When a pair made of a N monovacancy and a Fe-on-Ga substitution (VN–FeGa) in gallium(III) nitride (charge +2, spin 2, about Cs symmetry, nucleus: Ga with 4 N at 1.94 to 1.96 Å, 3.09 Å from the atom with the most spin, mean of 2 alike) is calculated with PBEsol on HSE06 geometries (remark: the isotropic part lacks core polarization), the isotropic ⁶⁹Ga hyperfine coupling a is 10.3 MHz and the axial ⁶⁹Ga hyperfine coupling b (A∥ = a + 2b) is 1.43 MHz.